{"compound": "InGa2Al3P6", "space_group": "R3", "method": "PET-MAD-S 1.6+D3(BJ) (machine-learned potential)", "bulk modulus [GPa]": 80}
{"compound": "CoCu3Sn4", "space_group": "P-3m1", "method": "PBEsol", "bulk modulus [GPa]": 104}